Simulation summary

Compound; Symmetry; Case; Method; Result
(10-11)-oriented BiCaBaBr surface; R-3m, no. 166; 9.0 Å film; r²SCAN+rVV10; electron affinity 1.9 eV
InCuPt2; I4/mmm, no. 139; -; PET-OMat-S (machine-learned potential); "VRH shear modulus G 55.10 GPa; Hill Young's modulus EH 149.0 GPa; elastic stiffness constant C11 223.1 GPa; elastic stiffness constant C12 139.8 GPa; elastic stiffness constant C13 139.1 GPa; elastic stiffness constant C33 226.2 GPa"